When a C atom (in C5O5W; bonded to O and W) of reacted W(CO)6 (split into C5O5W (on Cu) and CO (on Cu)) on bare Cu(100) (coverage 0.99 per nm²) is calculated with r²SCAN on r²SCAN+rVV10 geometries (remark: other products may be lower; a charge-transfer final state, so the main line may lie higher), the Bader charge of C (with the core hole, counting its charge) is 0.23 e and the adsorbate's gain of Bader electrons with the core hole (which overstates the charge transfer) is 0.85.

When an O atom (bonded to 2 In and 2 Zn; 3.60 Å from the defect) at an O vacancy with one H 2.1 Å away (charge -1; as H on metal; the missing O was bonded to 2 In and 2 Zn; the metals nearest to the vacant site are Zn at 1.7 Å, In at 2.0 Å, Zn at 2.3 Å, In at 2.6 Å and Zn at 2.6 Å) in amorphous InZnO_x (In/Zn = 1/3) is calculated with DFT-r2SCAN (remark: such values missed their lab check; a learned potential made the glass; it may ionize in a larger cell; metals trap two of the electrons, and in HSE06 such forms are almost never as stable as charge +1; the sign means little, as η is near 1), the quadrupole coupling C_Q of ¹⁷O is -2.42 MHz and the field-gradient asymmetry η is 0.98.

We ran DD-r²SCAN on In on Ga's site next to a vacancy of Ga in wurtzite GaN (P63mc) (net spin 3 μB at charge 0 and 2 μB at charge -1) (remark: the spin is unsure; from an extrapolated curve; such barriers missed their lab check, and real ones can be far lower) and found that its classical capture barrier from the configuration-coordinate curves (electron capture at charge 0) is 1.02 eV.

When lanthanum diffusion by exchange with a vacancy in Ta (Im3̄m) (replacing tantalum, with a tantalum-site vacancy as its partner) is calculated with DFT-r2SCAN, the Bader charge of La (at the transition state) is 0.37 e, the magnetic moment of La (at the transition state) is 0 μB, the relaxation volume (at the transition state) is 1.8 Å³ and the shortest La-Ta distance (at the transition state) is 2.86 Å.

We ran DFT-r2SCAN on one impact of a neutral 25 eV Ar atom on Si(111)–CH₃ (normal incidence, aimed 0.1 Å from the highest Si atom, on a line passing 0.96 Å from H 2.3 Å above the top and 0.99 Å from H 2.3 Å above the top, slab at 0 K, at the moment of greatest force on the projectile) (remark: not checked against measurements; one trajectory, not a mean) and found that its potential energy (relative to the slab at rest and the projectile far away) is 8.32 eV.

When Cd on Ge's site in α-quartz GeO2 (P3121) is calculated with r²SCAN with HSE06 band edges (remark: not converged with the cell's size; the host's gap may be too narrow; the carriers probably lie mostly on the host's atoms), the transition level above valence band (+3/+2) is 1.21 eV and the transition level below conduction band (+3/+2) is 4.28 eV.

When the band of the antisymmetric C-H stretch of CH3 bonded to Si (6 modes per cell) at the reacting site after the step O-H* + SiMe3(NMe2) → O-SiMe3* + HNMe2 on TiN(111), with a full layer of O in the places of the next N, and H on one O in three (0.9 nm² cell) is calculated with r²SCAN+rVV10 (remark: such values missed their lab check in r2SCAN+rVV10; an idealized termination; the product may have lower forms), the harmonic wavenumber (intensity-weighted mean) is 3098 cm-1, the anharmonic wavenumber (Morse estimate) is 2971 cm-1 and the harmonic wavenumber with D in place of H is 2290 cm-1.

We ran r²SCAN on HSE06 geometries on a nearest-neighbor Be_Al–V_N pair in AlN (charge -1, spin 1/2, about Cs symmetry, nucleus: N with 4 Al at 1.88 to 1.91 Å, 1.91 Å from the atom with the most spin, mean of 2 alike) and found that its quadrupole coupling eQVzz/h of ¹⁴N is 0.14 MHz and its net spin on the atom (in its Voronoi cell) is 0.028 electrons.

We ran HISS on missing O atom with S added, near the boundary of amorphous HfO₂ on amorphous InGaZn₄O₇ (in the amorphous HfO₂, 0.2 Å away from interface 1) (remark: one site in one model; shallow levels aren't counted; the passivant doesn't stay bonded at the defect; the defect moves or rebonds away from this site; includes a wider rearrangement of the stack; a more oxidized form may be more stable; its depth differs with its charge) and found that its stable charge with the Fermi level at the VBM of amorphous InGaZn4O7 is 6 e.

When an In atom (with a share of the trapped electrons; neighbours O at 2.09, 2.15, 2.21 and 2.22 Å; nearest metal Ga at 2.62 Å; 3.38 Å from the defect) at an O vacancy holding one H (charge -1; as H on metal; the missing O was bonded to 2 In and 1 Ga; nearest metals In at 1.9 Å, In at 2.0 Å, Ga at 2.8 Å, In at 3.4 Å and In at 3.4 Å) in amorphous InGaO_x (In/Ga = 2/1) is calculated with DFT-r2SCAN (remark: a learned potential made the glass; it may ionize in a larger cell; metals trap two of the electrons, and in HSE06 such forms are almost never as stable as charge +1; includes a lasting rearrangement of the glass), the gain of s electrons in the atom's sphere (relative to the same atom without the defect) is 0.06.

When argon trapped by the silicon vacancy in TiSi₂ (Cmcm) (lowest-energy Si site) is calculated with DFT-r2SCAN (remark: not checked against measurements; the lowest interstitial has a host atom off its site, which may take a high barrier to reach; the small cell strains the interstitial, raising its energy; includes the vacancy's move to another kind of site), the log10 of the vacancies per host atom needed to trap half of the Ar (100 °C) is -62.4, the log10 of the vacancies per host atom needed to trap half of the Ar (400 °C) is -34.7 and the log10 of the vacancies per host atom needed to trap half of the Ar (800 °C) is -21.9.

We ran DFT-r2SCAN on a Zn atom (bonded to 4 O at 1.93 to 1.99 Å) in amorphous In-Zn oxide (In:Zn = 2:1) (defect-free, quenched sample 8) (remark: such values missed their lab check; a learned potential made the glass) and found that its quadrupole coupling C_Q of ⁶⁷Zn is -14.9 MHz and its field-gradient asymmetry η is 0.89.

When gas-phase oxidative addition of SiH₂Cl₂ at the iridium complex Ir(acac)(cod) to form Ir(SiH₂Cl)(acac)(cod)Cl (acac: acetylacetonate, cod: 1,5-cyclooctadiene) is calculated with ωB97X-D3(BJ), the Hirshfeld charge on the Ir in the first reactant is 0.20 e, the Si-Cl distance (reacting bond in the second reactant) is 2.04 Å, the Si-Cl Mayer bond order (reacting bond in the second reactant) is 1.18 and the Hirshfeld charge on the Si in the second reactant is 0.35 e.

When an O atom (bonded to 1 Ga and 2 Zn; 3.00 Å from the defect) at an O vacancy with one H 2.1 Å away (charge -1; as H on metal; the missing O was bonded to 1 Ga and 3 Zn; the metals nearest to the vacant site are Ga at 1.7 Å, Zn at 1.8 Å, Zn at 2.0 Å, Zn at 2.6 Å and Zn at 2.7 Å) in amorphous InGaZnO₄ generated with a cooling rate of 270 K/ps is calculated with HSE06 on r²SCAN geometries (remark: such values missed their lab check; a learned potential made the glass; it may ionize in a larger cell; metals trap two of the electrons, and in HSE06 such forms are almost never as stable as charge +1; includes a lasting rearrangement of the glass), the quadrupole coupling C_Q of ¹⁷O is -4.57 MHz.

When the etch step CH2F2(g) → CH2 (on 2 O) + 2 F (each on 1 Ti), with the surface's Ti-O and Ti-O parted (CH2F2 breaking its C-F bond) on pristine anatase TiO₂(001) (1.28 nm² supercell) is calculated with ωB97M-V//r²SCAN+rVV10 (remark: not checked against measurements; the surface is metastable, as it has a lower form), the adsorption energy before reaction (negative if bound) is -0.70 eV and the reaction energy (from the separated reactants to the product) is -4.29 eV.

We ran DFT-r2SCAN on Mg diffusion in fcc Al (bulk) (remark: this method missed its lab check) and found that its migration barrier of the pair of substitutional Mg and a vacancy on Al sites is 0.72 eV.

We ran HSE06 on r²SCAN geometries on an O atom (bonded to 3 Ga at 1.85 to 1.92 Å) in amorphous InGaO_x (In/Ga = 1/2) (quenched structure 4, no defects) (remark: such values missed their lab check; a learned potential made the glass) and found that its quadrupole coupling C_Q of ¹⁷O is 6.69 MHz.

We ran DFT-HSE06 on a nearest-neighbor F_O–Hᵢ pair in zircon (ZrSiO₄) (charge -1, spin 1/2, about C1 symmetry, nucleus: H with 1 Si at 1.46 Å, part of the defect, 2.7 Å from the atom with the most spin) and found that its principal ¹H hyperfine value (smallest in size) is 4.39 MHz, its principal ¹H hyperfine value (middle in size) is -13.6 MHz and its principal ¹H hyperfine value (largest in size) is -15.1 MHz.

We ran DFT-r2SCAN on an In atom (bonded to 5 O; to 6 O without the defect; 2.25 Å from the defect) at an O vacancy (charge 0; the missing O was bonded to 3 In and 1 Ga; nearest metals In at 1.7 Å, Ga at 1.8 Å, In at 2.2 Å, In at 2.6 Å and Ga at 3.0 Å) in amorphous InGaO_x (In/Ga = 1/1) (remark: not checked against measurements; a learned potential made the glass; with the core hole its sign may differ) and found that its initial-state In 1s binding-energy shift (relative to its element's mean in the defect-free film) is 0.04 eV and its initial-state In 1s binding-energy shift (relative to the same atom without the defect) is 0.43 eV.

When a (110) MgO/ZnO superlattice in the rock-salt structure (3 and 1 cation planes in turn, stress-free, space group Pmmm) is calculated with r²SCAN+rVV10 (remark: not checked against measurements), the effective coordination number of Zn is 6, the largest displacement of Zn from its ideal site is 0.00 Å and the largest displacement of O from its ideal site is 0.04 Å.

We ran r²SCAN with HSE06 band edges on the point defect Ir_Al in ordered Ga₀.₇₅Al₀.₂₅P (P4̄3m) (chemically ordered alloy, growth conditions giving the lowest formation energy, Δμ(Ir) = -1.21 eV, Δμ(Al) = -0.86 eV with respect to elemental Ir and Al) (remark: an unsure finite-size correction; not checked against measurements) and found that its formation energy with Fermi level at valence band top (charge -4) is 11.38 eV.

We ran HSE06 ΔSCF on r²SCAN geometries on a nearest-neighbor La_Zr–V_O pair in monoclinic ZrO₂ (charge +1, on the O site with 3 Zr at 2.05 to 2.16 Å, atom: O with 4 Zr at 2.12 to 2.41 Å, 2.2 Å from the defect) (remark: such values missed their lab check) and found that its core-level O 1s binding-energy shift (relative to the same site in the perfect crystal) is 0.68 eV and its core-level O 1s binding-energy shift (relative to the mean over O's sites in the perfect crystal) is 0.93 eV.

We ran r²SCAN+rVV10 on interstitial C at the coincidence interface of Si-terminated CoSi2(111) with two sheets of graphene (interfacial area of 1.10 nm² per solute, 3:7 surface-cell matching, rotated 10.9°, strains of 0.1% and 0.1% applied to the graphene) (remark: not checked against measurements; an idealized interface, with no sites tried inside the graphene; it's nearly two separate defects in one place) and found that its segregation energy from its most stable form, which pushes one Co off its site into an interstice, in bulk CoSi2 (negative if bound) (most stable site) is -0.94 eV.

When an O atom (in F4HO2W; bonded to O and W) of the adsorbed product of the step O-WF5* + H2O2 → O-WF4(OOH)* + HF (earlier: WF6 binds at O-H and loses F as HF) on α-cristobalite SiO2(101) with 4.9 single silanols per nm² (coverage 0.61 per nm²) is calculated with HSE06 ΔSCF on r²SCAN+rVV10 geometries (remark: its lab check passed, but had no case like this; the product may have lower forms; less sure, as electrons probably drifted into a level that the hole pulls down), the core-level O 1s binding energy (from the vacuum level of the adsorbate-free surface, calibrated to one measured line) is 539.48 eV and the core-level O 1s binding-energy shift (relative to the substrate's own line) is 1.53 eV.

We ran ωB97M-V//ωB97X-D3(BJ) on the gas-phase protolysis Al(CH3)2Cl + HBr → Al(CH3)BrCl + CH4 and found that its reaction enthalpy at 298 K is -153.8 kJ/mol, its Gibbs energy of reaction at 100 °C and 1 bar is -150.4 kJ/mol, its Gibbs energy of reaction at 200 °C and 1 bar is -149.5 kJ/mol, its Gibbs energy of reaction at 300 °C and 1 bar is -148.5 kJ/mol and its Gibbs energy of reaction at 400 °C and 1 bar is -147.3 kJ/mol.

We ran LAK on r²SCAN geometries on a Zn atom (bonded to 5 O; 3.46 Å from the defect) at an O vacancy (charge +2; the missing O was bonded to 2 In and 1 Zn; nearest metals In at 2.3 Å, In at 2.5 Å, Zn at 2.8 Å, Ga at 2.9 Å and Ga at 3.0 Å) in amorphous In-Ga-Zn oxide (In:Ga:Zn = 2:1:3) (remark: such values missed their lab check; a learned potential made the glass) and found that its quadrupole coupling C_Q of ⁶⁷Zn is 17.5 MHz.

When bismuth diffusion by exchange with a vacancy in Mo (Im3̄m) (replacing molybdenum, with a molybdenum-site vacancy as its partner) is calculated with DFT-r2SCAN, the Bader charge of Bi (in the lowest state) is -0.33 e, the magnetic moment of Bi (in the lowest state) is 0 μB, the relaxation volume (in the lowest state) is 0.6 Å³ and the shortest Bi-Mo distance (in the lowest state) is 2.76 Å.

When the point defect S_Si in 4H-SiC (P6₃mc) (4H polytype, charge -1, Cs symmetry, atom: the defect's S, with 3 C as neighbours) is calculated with DFT-r2SCAN, the on-site force constant (stiffest axis, with all other atoms held) is 15.9 eV/Å², the on-site force constant (middle axis, with all other atoms held) is 14.5 eV/Å² and the on-site force constant (softest axis, with all other atoms held) is 11.6 eV/Å².

When a Zn atom (bonded to 4 O; 2.93 Å from the defect) at interstitial H (charge -1; as a hydroxyl; nearest metals In at 2.6 Å, In at 2.6 Å, In at 2.6 Å, Ga at 2.7 Å and Zn at 2.9 Å) in amorphous In-Ga-Zn-O (In:Ga:Zn = 5:1:6) is calculated with LAK on r²SCAN geometries (remark: such values missed their lab check; a learned potential made the glass; it may ionize in a larger cell; metals trap two of the electrons, and in HSE06 such forms are almost never as stable as charge +1; includes a lasting rearrangement of the glass), the quadrupole coupling C_Q of ⁶⁷Zn is 26.0 MHz.

When interstitial Cl in Fe (Im-3m) (ferromagnetic, another low site, Cl next to 5 Fe, 1.47 Å from the nearest ideal Fe site) is calculated with PBEsol on rescaled RPBE geometries (remark: not checked against measurements; the small cell strains the interstitial, raising its energy), the relative energy (above RPBE's most stable site, which has Cl next to 6 Fe; without zero-point energy) is -0.11 eV.

When an ordered monolayer of the carboxylic acid C5H10O2 (R-COOH → RCOO* + ½ H2, R = butyl) on pristine Re(0001) (surface density 3.81 molecules per nm², 1 in each cell) is calculated with rev-vdW-DF2 (remark: not checked against measurements), the reaction energy per molecule (from the uncoated surface and the gas, negative if favourable) is -1.73 eV, the reaction energy per area (from the uncoated surface and the gas, negative if favourable) is -6.6 eV/nm² and the work function of the uncoated surface is 5.29 eV.

When a Ga atom (bonded to 5 O; 3.88 Å from the defect) at an O vacancy (charge +2; the missing O was bonded to 3 Ga; nearest metals Ga at 1.8 Å, Ga at 2.0 Å, Ga at 2.4 Å, Ga at 3.2 Å and Ga at 3.2 Å) in amorphous GaZnO_x (Ga/Zn = 5/1) is calculated with DFT-r2SCAN (remark: such values missed their lab check; a learned potential made the glass), the quadrupole coupling C_Q of ⁷¹Ga is -10.6 MHz and the field-gradient asymmetry η is 0.71.